DFT results

According to HSE06, Pd6HfSn (Fm-3m) (remark: doubtful: it includes the strain energy of another functional's geometry) has a formation energy referenced to the Pm-3m phases of Pd3Sn and Pd3Hf of 11.66 meV atom⁻¹.